Formula; Space group; Case; experiment; Method; Remark; Result
HfTi₃O₈; No. 21; +1.5% uniaxial strain along [100]; -; GGA-PBEsol; -; V/N 12.0 Å^3/atom
GaAl₂P₃; No. 156; -; -; GGA-PBE; -; calculated Eg 1.57 eV
Ni₃Au; No. 44; +1.5% biaxial strain in the (010) plane; -; GGA-PBEsol; -; "cell parameter a 2.707 Å; unit-cell parameter b 8.307 Å; c-axis length 4.409 Å; calculated density 12.50 g/cm^3; mean nearest-neighbour (NN) spacing 2.493 Å; shortest bond length from Au to its first coordination sphere 2.571 Å"
ZnCrF6; R-3; -; -; GGA-PBEsol; -; V/N 12.0 Å^3/atom
ZrGa; Pnma; -; -; LDA; doubtful: it includes the strain energy of another functional's geometry; formation enthalpy -0.70 eV per atom
YInAl₂O₆; No. 155; -3% biaxial strain in the (0001) plane, other dimensions held; -; GGA-PBE; -; calculated minimum direct band gap 2.657 eV
PtNi4; R-3m; -2% biaxial strain in the (0001) plane; -; GGA-PBE; -; net spin moment 0.58 Bohr magnetons per atom
cubic diamond (C); -; -; bulk modulus = 442 GPa (diamond); GGA-PBE; -; bulk modulus B 433 GPa